Ge3C2 (Imm2), under 4 GPa pressure by DFT-LDA -> DOS near EF (about ±0.2 eV) 0.136 states/eV per atom
ordered AlP0.25As0.5Sb0.25 (Pmm2) by PET-MAD-S 1.6 (machine-learned potential) -> bulk modulus B 64 GPa
SbInSe2Te, nanosheet, +0.5% in-plane biaxial strain by HSE06@PBE -> calculated band-gap energy 0.7 eV
ordered In0.25Sc0.25Al0.5N (P3m1) by DFT (PBE) -> C13 101.3 GPa, C33 262.0 GPa, C44 53.55 GPa
Sn2CGe (Cm) by DFT (PBEsol) -> average Sn-site bond length (first coordination sphere) 2.340 Å
LaBiAl2O6 (R32), biaxially strained by +1.5% in the (0001) plane, cell otherwise fixed by revPBE+D3(BJ) -> calculated minimum direct energy gap 2.376 eV
AuNiSn2 (P-6m2) by DFT (PBE) -> DOS near EF (about ±0.2 eV) 0.420 states/eV per atom
SrNbO3 (P4/mbm), on the lattice of SrRuO3 by DFT (PBEsol) -> mean nearest-neighbor separation 2.086 Å, ⟨d⟩ from the Nb site to its 6 NNs 1.972 Å